NdNi9In2 (P4/mbm): calculated and measured properties

Lattice constant c
- measured: 4.847 Å (YNi9In2 type)
- calculated, DFT (PBE): 4.867 Å

Lattice constant a
- measured: 8.262 Å (YNi9In2 type)
- calculated, DFT (PBE): 8.265 Å